Crystal	Space group	Case	Theory	Displacement of surface nickel atoms away from the middle of the slab [Å]	Displacement of surface cobalt atoms away from the middle of the slab [Å]
trigonal Co2Ni7	P-31m, no. 162	(10-11) surface, top layer CoNi2, then 3 Ni	r2SCAN meta-GGA	-0.12	-0.14